a-GaZnO (Ga:Zn = 1:1), Ga atom (bonded to 4 O; 3.80 Å from the defect) at an O vacancy holding two H (charge 0; as two H on metals; the missing O was bonded to 2 Ga and 1 Zn; nearest metals Ga at 1.8 Å, Zn at 1.9 Å, Ga at 2.2 Å, Zn at 3.2 Å and Ga at 3.2 Å) by LAK on r2SCAN geometries (remark: such values missed their lab check; a learned potential made the glass) => NQCC C_Q for Ga-71 13.1 MHz
InGaZnO4 (amorphous, quench rate = 3 K/ps), Ga atom (bonded to 5 O; 3.75 Å from the defect) at interstitial H (charge -1; as a hydroxyl; nearest metals Ga at 2.2 Å, In at 2.5 Å, Zn at 2.6 Å, Ga at 2.7 Å and Ga at 2.8 Å) by HSE06 on r2SCAN geometries (remark: such values missed their lab check; a learned potential made the glass; it may ionize in a larger cell; metals trap two of the electrons, and in HSE06 such forms are almost never as stable as charge +1; includes a lasting rearrangement of the glass) => NQCC C_Q for Ga-71 -16.0 MHz